4Ha-TaSe$_2$; DFT (LDA); density of states within about 0.4 eV of the Fermi energy 0.682 states/eV per atom
2H-TaS2 (P63/mmc), +3% uniaxial strain along [11-20]; BEEF-vdW; computed bandgap energy 0.00 eV
CaAg$_5$Si (P4/mmm); DFT-r2SCAN; density of states within about 0.2 eV of the Fermi energy 0.314 states/eV per atom
HfSnS$_4$ (P$\bar{3}$m1), biaxially strained by +1.5% in the (0001) plane; rev-vdW-DF2; energy difference ΔE with respect to the unstrained lattice 4.713 meV atom⁻¹; avg. in-plane stress (+ = tension) 2.194 GPa